With r2SCAN+rVV10, we obtain for a Co substitutional on Rh (CoRh) in Zn3PtRhIrY3 (#143) (on 1 of 6 sublattice sites) a near-Fermi-level density of states (DOS, window half-width ≈ 0.4 eV) of 0.528 states/eV per atom.

Calculations on a neutral Y interstitial in Mg3Y3PdGa2 (P31m) (27-atom cell) with HSE (remark: doubtful: a label or description may not fit the structure that was computed) yield a near-Fermi-level density of states (DOS, window half-width ≈ 0.4 eV) of 0.409 states/eV per atom.

Calculations on a Li substitutional on Cu (LiCu) in Cu2Pt3 (#164) (on 1 of 14 sublattice sites) with r2SCAN+SOC yield a near-Fermi-level density of states (DOS, window half-width ≈ 0.4 eV) of 0.725 states/eV per atom.

With rMS-RPBEl, we obtain for RuNbK2O6 (#225) a near-Fermi-level density of states (DOS, window half-width ≈ 0.4 eV) of 0.464 states/eV per atom.

Calculations on PbHgCu2Se4 (#38) with optB88-vdW yield a near-Fermi-level density of states (DOS, window half-width ≈ 0.4 eV) of 0.499 states/eV per atom.

With r2SCAN+D3(BJ)-ATM+SOC, we obtain for CdCu2Ca5 (#140) a near-Fermi-level density of states (DOS, window half-width ≈ 0.4 eV) of 0.654 states/eV per atom.

With HSE, we obtain for HfLa2 (#71) a near-Fermi-level density of states (DOS, window half-width ≈ 0.4 eV) of 1.154 states/eV per atom.

With r²SCAN, we obtain for a neutral Mg vacancy in MgRuO4 (Pnc2) (24-atom cell) a near-Fermi-level density of states (DOS, window half-width ≈ 0.4 eV) of 0.396 states/eV per atom.

Calculations on Pd8Pt2Rh (#12) with r2SCAN+SOC yield a near-Fermi-level density of states (DOS, window half-width ≈ 0.4 eV) of 1.567 states/eV per atom.

With r²SCAN, we obtain for a neutral Co-on-Ir antisite in Ta4IrCo (P4/mcc) (24-atom cell) a near-Fermi-level density of states (DOS, window half-width ≈ 0.4 eV) of 0.853 states/eV per atom.

Calculations on a Ge substitutional on Co (GeCo) in ZrCo2Si2 (#139) (on 1 of 10 sublattice sites) with rMS-RPBEl yield a near-Fermi-level density of states (DOS, window half-width ≈ 0.4 eV) of 0.524 states/eV per atom.

Calculations on an Ir substitutional on Co (IrCo) in FeCo2Si (#225) (on 1 of 16 sublattice sites) with HSE yield a near-Fermi-level density of states (DOS, window half-width ≈ 0.4 eV) of 0.115 states/eV per atom, a spin polarization ratio near the Fermi energy of 99.85 %, a net μ_spin per cell of 48 Bohr magnetons and a maximum local spin moment of 3.351 Bohr magnetons.